Simulation summary

Calculations on the band of the rock of CH3 bonded to Al (the highest in wavenumber of 3 such; one mode per cell) at the reacting site after the step Si-H* + AlMe3 → Si-AlMe2* + CH4 on H–Si(100)(2×1) with one Si–H bond per dimer atom (cell area 1.2 nm²) with DFT-PBEsol (remark: the product may have lower forms) yield a harmonic wavenumber of 706 cm-1.